First-principles data

Q: What does r²SCAN give for the Fe2Ge(101) surface [I4/mmm] (11.3 Å film)?
A: The density of electronic states g(E) within roughly 0.2 eV on either side of the Fermi level is 0.531 states/eV per atom, the spin polarisation in the vicinity of the Fermi level is -38.71 % and the highest spin magnetic moment among all atomic sites is 2.848 Bohr magnetons.

Q: What does GGA-PBEsol give for the (100) surface of Zr6PtPd [I4/mmm] (9.3 Å film)?
A: The density of electronic states g(E) within roughly 0.2 eV on either side of the Fermi level is 1.050 states/eV per atom.

Task: estimate the HISS result for the MgSc4PtCu2(10-10) surface [R-3m] (4.0 Å film).
Answer: density of electronic states g(E) within roughly 0.2 eV on either side of the Fermi level 0.845 states/eV per atom

Task: estimate the r²SCAN+rVV10 result for the Fe2CoNi(11-20) surface [R3m] (7.4 Å film) (remark: doubtful: the cells may differ in a second way, such as a distortion that only some of them made, so their differences needn't come from the stated change).
Answer: density of electronic states g(E) within roughly 0.2 eV on either side of the Fermi level 0.758 states/eV per atom and spin polarisation in the vicinity of the Fermi level -55.66 %

Q: What does GGA-PBEsol give for the epsilon-tantalum mononitride(10-10) surface [P-62m] (7.5 Å film)?
A: The density of electronic states g(E) within roughly 0.2 eV on either side of the Fermi level is 0.374 states/eV per atom.

Task: estimate the HISS+SOC result for the Mg2LaZn4(100) surface [I4/mmm] (10.4 Å film) (remark: doubtful).
Answer: density of electronic states g(E) within roughly 0.2 eV on either side of the Fermi level 0.364 states/eV per atom

Q: What does mBEEF give for the NiCu4Al5(101) surface [P4/mmm] (8.7 Å film) (remark: doubtful)?
A: The density of electronic states g(E) within roughly 0.2 eV on either side of the Fermi level is 0.269 states/eV per atom.

Task: estimate the GGA-PBEsol result for the hcp nickel(10-11) surface [P63/mmc] (5.6 Å film).
Answer: density of electronic states g(E) within roughly 0.2 eV on either side of the Fermi level 1.950 states/eV per atom, spin polarisation in the vicinity of the Fermi level -82.87 % and highest spin magnetic moment among all atomic sites 0.706 Bohr magnetons

Task: estimate the optB88-vdW result for PdSnSe3 [P21/m].
Answer: density of electronic states g(E) within roughly 0.2 eV on either side of the Fermi level 0.388 states/eV per atom

Q: What does rMS-RPBEl give for the YCu4As2(100) surface [P42/mnm] (11.0 Å film)?
A: The density of electronic states g(E) within roughly 0.2 eV on either side of the Fermi level is 0.251 states/eV per atom.

Task: estimate the GGA-PBEsol result for the UCoP2(100) surface [P4/nmm] (7.3 Å film).
Answer: density of electronic states g(E) within roughly 0.2 eV on either side of the Fermi level 1.625 states/eV per atom, spin polarisation in the vicinity of the Fermi level 46.92 % and highest spin magnetic moment among all atomic sites 1.260 Bohr magnetons

Task: estimate the HSE06 result for the LaAgPb(11-20) surface [P63mc] (9.7 Å film).
Answer: density of electronic states g(E) within roughly 0.2 eV on either side of the Fermi level 0.209 states/eV per atom

Task: estimate the HSE06 result for the Pt8Sb(110) surface [I4/mmm] (11.9 Å film).
Answer: density of electronic states g(E) within roughly 0.2 eV on either side of the Fermi level 0.790 states/eV per atom

Task: estimate the GGA-PBEsol result for the Ca2Ni2Zn(100) surface [Immm] (8.2 Å film).
Answer: density of electronic states g(E) within roughly 0.2 eV on either side of the Fermi level 0.563 states/eV per atom

Task: estimate the GGA-PBEsol result for the NbVRu2(110) surface [P4/mmm] (8.2 Å film).
Answer: density of electronic states g(E) within roughly 0.2 eV on either side of the Fermi level 1.069 states/eV per atom

Q: What does mBEEF give for the TaSiP(100) surface [P4/nmm] (5.1 Å film)?
A: The density of electronic states g(E) within roughly 0.2 eV on either side of the Fermi level is 0.798 states/eV per atom.

Q: What does HSE06 give for LaZn4 [Cmcm]?
A: The density of electronic states g(E) within roughly 0.2 eV on either side of the Fermi level is 0.443 states/eV per atom.

Task: estimate the r²SCAN+SOC result for ordered Hf0.4Zr0.6C [C2/m].
Answer: density of electronic states g(E) within roughly 0.2 eV on either side of the Fermi level 0.127 states/eV per atom

Task: estimate the OFR2 result for the ScZrZn2(110) surface [Fm-3m] (4.7 Å film) (remark: doubtful).
Answer: density of electronic states g(E) within roughly 0.2 eV on either side of the Fermi level 1.401 states/eV per atom

Q: What does r²SCAN+D3(BJ) give for the LaAu2GaSi(100) surface [P4/nmm] (10.8 Å film)?
A: The density of electronic states g(E) within roughly 0.2 eV on either side of the Fermi level is 0.451 states/eV per atom.

Q: What does vdW-DF3-opt1 give for the (100) surface of Cu2SiTe3 [Imm2] (8.4 Å film)?
A: The density of electronic states g(E) within roughly 0.2 eV on either side of the Fermi level is 0.195 states/eV per atom.

Task: estimate the r²SCAN+SOC result for the Au2Ag7(10-10) surface [P-62m] (20.6 Å film).
Answer: density of electronic states g(E) within roughly 0.2 eV on either side of the Fermi level 0.250 states/eV per atom

Q: What does rVV10 give for Hf2TaS3Se3 [R3]?
A: The density of electronic states g(E) within roughly 0.2 eV on either side of the Fermi level is 0.427 states/eV per atom.

Task: estimate the LDA result for the (010) surface of Ca2NiCuSn4 [Amm2] (6.5 Å film).
Answer: density of electronic states g(E) within roughly 0.2 eV on either side of the Fermi level 0.578 states/eV per atom

Q: What does r²SCAN give for the SrTaIr(100) surface [P4/nmm] (11.3 Å film)?
A: The density of electronic states g(E) within roughly 0.2 eV on either side of the Fermi level is 0.947 states/eV per atom.

Task: estimate the r²SCAN+rVV10 result for the MnRh2Sb(100) surface [I4/mmm] (8.2 Å film).
Answer: density of electronic states g(E) within roughly 0.2 eV on either side of the Fermi level 0.497 states/eV per atom, spin polarisation in the vicinity of the Fermi level 20.02 % and highest spin magnetic moment among all atomic sites 4.452 Bohr magnetons

Q: What does HISS give for the Nb4Rh(0001) surface [R-3m] (13.8 Å film)?
A: The density of electronic states g(E) within roughly 0.2 eV on either side of the Fermi level is 0.584 states/eV per atom.

Q: What does r²SCAN give for the ScRhCoSi2(100) surface [I-4m2] (5.8 Å film)?
A: The density of electronic states g(E) within roughly 0.2 eV on either side of the Fermi level is 0.569 states/eV per atom.

Task: estimate the HISS+SOC result for the HfNb2Si2(100) surface [P4/mbm] (6.8 Å film).
Answer: density of electronic states g(E) within roughly 0.2 eV on either side of the Fermi level 0.638 states/eV per atom

Q: What does BEEF-vdW give for the Mg6InBi5(010) surface [P-1] (6.5 Å film)?
A: The density of electronic states g(E) within roughly 0.2 eV on either side of the Fermi level is 0.350 states/eV per atom.

Q: What does GGA-PBEsol give for the (110) surface of SnCoGe [F-43m] (10.4 Å film) (remark: doubtful: the k-mesh, or the interpolation on it, may be too coarse)?
A: The density of electronic states g(E) within roughly 0.2 eV on either side of the Fermi level is 0.694 states/eV per atom.

Task: estimate the HSE06 result for the TaCo4Al5(110) surface [P4/mmm] (6.0 Å film).
Answer: density of electronic states g(E) within roughly 0.2 eV on either side of the Fermi level 0.485 states/eV per atom